compound & symmetry & functional & avg. NN distance at the Pt site (12 neighbors) [Å] \\
\hline
PtAl$_5$ & C2/m & DFT (PBEsol) & 2.773 \\
CuPtAg$_4$ & C2/m & DFT (r2SCAN) & 2.825 \\